{"compound": "wurtzite aluminum nitride", "space_group": "P6_3mc, No. 186", "system": "Ca_Al-C_N, charge +1, spin 1/2, about Cs symmetry, nucleus: Al with 4 N at 1.86 to 1.94 Å, 1.94 Å from the atom with the most spin", "method": "HSE06", "remark": "this charge is never the stable one; the isotropic part lacks core polarization", "smallest-magnitude principal value of the ²⁷Al hyperfine tensor [MHz]": -20.2, "²⁷Al principal hyperfine constant A_ii (middle in magnitude) [MHz]": -22.6, "largest-magnitude principal value of the ²⁷Al hyperfine tensor [MHz]": -23.5}
{"compound": "sapphire (alumina)", "system": "Va_Al-Y_Al, charge 0, spin 1/2, about C1 symmetry, nucleus: Al with 6 O at 1.82 to 2.00 Å, 1.87 Å from the atom with the most spin", "method": "HSE06", "remark": "a lower, rearranged state exists; the isotropic part lacks core polarization", "smallest-magnitude principal value of the ²⁷Al hyperfine tensor [MHz]": -21.6, "²⁷Al principal hyperfine constant A_ii (middle in magnitude) [MHz]": -24.9, "largest-magnitude principal value of the ²⁷Al hyperfine tensor [MHz]": -25.7}